Simulation summary

formula	case	theory	remark	log10(k/s⁻¹) from the adsorbed state at 250 °C
a-SiO2 with a surface OH coverage of 4.1 per nm²	reaction [C2H3O2]* + Mo(CO)6 → [C2H3O2]Mo(CO)5* + CO at a full inhibitor layer of acetic acid (bound by AcOH + OH* → C2H3O2* + H2O; 3.4 per nm²), less one molecule per cell,, 1.45 nm² slab cell, gas phase at 10 Pa	transition-state theory on ωB97M-V//r²SCAN+rVV10	not checked against measurements; one patch of a glass that a learned potential made; the slab has a lower form; with estimated vibrations	-0.4
clean W(110) surface	reaction Hf(OtBu)4 → Hf(OtBu)3* + OtBu* (Hf(OtBu)4 = tetrakis(tert-butoxo)hafnium) at a full inhibitor layer of butanal (bound by butanal → C4H7O* + ½ H2; 4.0 per nm²), less one molecule per cell,, 1.48 nm² slab cell, gas phase at 10 Pa	transition-state theory on rev-vdW-DF2//r²SCAN+rVV10	not checked against measurements; from a constrained structure, not a true saddle; with estimated vibrations	-20.0
TiN(111), with a full layer of O in the places of the next N, and H on one O in three	reaction O-H* + MoOCl4 → O-MoCl4(OH)*, 0.93 nm² cell, gas at 10 Pa	transition-state theory on optB88-vdW//r²SCAN+rVV10	r2SCAN+rVV10 missed its lab check on sticking probabilities; includes a rearrangement of the surface	8.7
clean Ru(0001) surface	reaction Hf(NMe2)4 → Hf(NMe2)3* + NMe2* (Hf(NMe2)4 = tetrakis(dimethylamido)hafnium) at a full inhibitor layer of acetylacetone (enol) (bound by Hacac → C5H7O2* + ½ H2; 2.5 per nm²), 1.57 nm² slab cell, gas phase at 10 Pa	transition-state theory on rev-vdW-DF2//r²SCAN+rVV10	not checked against measurements; from a constrained structure, not a true saddle; the inhibitors move aside, over an unknown barrier; with estimated vibrations	-6.1
amorphous MoO3, OH coverage 4.1 nm⁻² (native MoOx model)	reaction Ru(EtCp)2 → C14H17Ru* + H* (by C-H scission; Ru(EtCp)2 = bis(ethylcyclopentadienyl)ruthenium), 1.46 nm² slab cell, gas phase at 10 Pa	transition-state theory on rev-vdW-DF2//r²SCAN+rVV10	this method missed its lab check on sticking probabilities; a lower path may exist; an electron probably moves on adsorption; its electronic state is in doubt; one patch of a glass that a learned potential made; the adsorbed molecule is an ion; with estimated vibrations	-1.5
amorphous Ta2O5 with 4.7 OH per nm²	reaction Ru(tmm)(CO)3 → Ru(tmm)(CO)2* + CO (Ru(tmm)(CO)3 = tricarbonyl(trimethylenemethane)ruthenium) at a full inhibitor layer of bis(dimethylamino)dimethylsilane (bound by SiMe2(NMe2)2 + H* → SiC4H12N* + C2H7N; 3.1 per nm²), less one molecule per cell,, 1.27 nm² cell, gas at 10 Pa	transition-state theory on HSE06-D3(BJ)//r²SCAN+rVV10	not checked against measurements; one patch of a glass that a learned potential made; other bonds change too; the slab has a lower form; with estimated vibrations	-5.1
a-HfO2 with a surface OH coverage of 6.7 per nm²	reaction C4H12NSi* + H2O → C4H13NOSi + H* at a full inhibitor layer of bis(dimethylamino)dimethylsilane (bound by SiMe2(NMe2)2 + H* → SiC4H12N* + C2H7N; 1.7 per nm²), 1.19 nm² slab cell, gas phase at 10 Pa	transition-state theory on optB88-vdW//r²SCAN+rVV10	r2SCAN+rVV10 missed its lab check on layers' densities and losses; one patch of a glass that a learned potential made; the saddle covers only part of the step; with estimated vibrations	-2.3
a-Al2O3 with a surface OH coverage of 7.2 per nm²	reaction PCl3 → PCl2* + Cl*, 1.11 nm² slab cell, gas phase at 10 Pa	transition-state theory on HSE06-D3(BJ)//r²SCAN+rVV10	r2SCAN+rVV10 missed its lab check on sticking probabilities; a lower path may exist; includes a surface proton's move; one patch of a glass that a learned potential made; the slab has a lower form; with estimated vibrations	0.0
bare Cu(111)	reaction Hf(NMe2)4 → Hf(NMe2)3* + NMe2* (Hf(NMe2)4 = tetrakis(dimethylamido)hafnium) at a full inhibitor layer of methanesulfonic acid (bound by MeSO3H → CH3SO3* + ½ H2; 5.4 per nm²), 1.48 nm² cell, gas at 10 Pa	transition-state theory on rev-vdW-DF2//r²SCAN+rVV10	not checked against measurements; a lower path may exist; the inhibitors move aside, over an unknown barrier; the reference layer relaxed to a lower form; with estimated vibrations	-9.5
β-Si3N4(0001) with 6.0 OH and 6.0 NH per nm²	reaction O-[C3H9Si]* + Ru(EtCp)2 → O-Ru(EtCp)* + [C3H9Si]EtCp (Ru(EtCp)2 = bis(ethylcyclopentadienyl)ruthenium) at a full inhibitor layer of (dimethylamino)trimethylsilane (bound by SiMe3(NMe2) + H* → SiC3H9* + C2H7N; 2.0 per nm²), less one molecule per cell,, 1.50 nm² cell, gas at 10 Pa	transition-state theory on rev-vdW-DF2//r²SCAN+rVV10	not checked against measurements; from a constrained structure, not a true saddle; the slab has a lower form; with estimated vibrations	-41.6
hydroxylated m-ZrO2(-111) with 4.5 bridging OH/nm²	reaction butanal → C4H7O* + H* (as an enolate), 1.33 nm² slab cell, gas phase at 10 Pa	transition-state theory on optB88-vdW//r²SCAN+rVV10	r2SCAN+rVV10 missed its lab check on sticking probabilities; includes a rearrangement of the surface; with estimated vibrations	6.9
amorphous WO3 slab with a surface OH density of 4.1 per nm², modeling the native oxide on tungsten	reaction hexyne → C6H9* + H* (by C-H scission; hexyne = 3-hexyne), 1.46 nm² slab cell, gas phase at 10 Pa	transition-state theory on rev-vdW-DF2//r²SCAN+rVV10	this method missed its lab check on sticking probabilities; a lower path may exist; a spin crossing wasn't calculated; its electronic state is in doubt; one patch of a glass that a learned potential made; with estimated vibrations	-4.5
Si(100)-(2×1):Cl with one Cl per dimer atom	reaction SiH3Cl → SiH3* + Cl* (opening one of the surface's Si-Si bonds), 1.18 nm² slab cell, gas phase at 10 Pa	transition-state theory on optB88-vdW//r²SCAN+rVV10	r2SCAN+rVV10 missed its lab check on sticking probabilities; with estimated vibrations	-16.4
clean Mo(110) surface	reaction [C2H5O]* + Ru(EtCp)2 → EtCp* + [C2H5O]Ru(EtCp) (Ru(EtCp)2 = bis(ethylcyclopentadienyl)ruthenium) at a full inhibitor layer of ethanol (bound by EtOH → C2H5O* + ½ H2; 5.9 per nm²), less one molecule per cell,, 1.54 nm² slab cell, gas phase at 10 Pa	transition-state theory on rev-vdW-DF2//r²SCAN+rVV10	not checked against measurements; a lower path may exist; from a constrained structure, not a true saddle; the reference layer relaxed to a lower form; with estimated vibrations	-27.8
clean Co(0001) surface	reaction Ru(EtCp)(NC4H4) → Ru(EtCp)* + NC4H4* (Ru(EtCp)(NC4H4) = (ethylcyclopentadienyl)(pyrrolyl)ruthenium), 0.84 nm² slab cell, gas phase at 10 Pa	transition-state theory on optB88-vdW//r²SCAN+rVV10	r2SCAN+rVV10 missed its lab check on sticking probabilities; crowded by its periodic images; from a constrained structure, not a true saddle; the adsorbed molecule has a nearly broken bond; with estimated vibrations	4.4